We ran r2SCAN on a vacancy of O next to interstitial H in rhombohedral LaAlO3 in R-3c and found that its metastable (2+/3+) level relative to the valence band maximum is 2.68 eV.